Computed values

the aqueous oxidation of the Si-Si bond of Si(OH)-Si under the dimer of a nine-atom cage cut from Si(100) and capped with H (a cluster model of silicon) by peracetic acid, 3 further explicit waters, etchant at 1 mol/L, an alternative to the lowest path found, one-step oxidation; PBE0-D3(BJ)/SMD//B3LYP-D4 (remark: this method missed its lab check); Gibbs energy barrier at 25 °C (largest rise from the reactants or any minimum reached first): 74.0 kJ/mol
the aqueous cleavage of the B-N bond of B(OH)2-NHSiH3 (a cluster model of SiBN) by HF, 3 further explicit waters, etchant at 1 mol/L, associative path; r2SCAN-D4/SMD//B3LYP-D4 (remark: this method missed its lab check); Gibbs energy barrier at 25 °C (largest rise from the reactants or any minimum reached first): 66.4 kJ/mol; log10 of the Eyring rate per bond in s⁻¹ (25 °C, 1 mol/L of etchant): 1.2